Simulation summary

Calculations on CH3NC(CH3)O* + O* → CH3C(O)NCH2* + OH* on Ru(0001) with optB88-vdW//rev-vdW-DF2 (remark: the same calculation in rev-vdW-DF2 missed its lab check) yield a barrier height from the separately adsorbed reactants of 1.51 eV.